DFT results

1. Na₂La₂Si₃O₁₀ (I4/mmm, tetragonal): mBJ mh* (harmonic average over directions) 1.221 m_0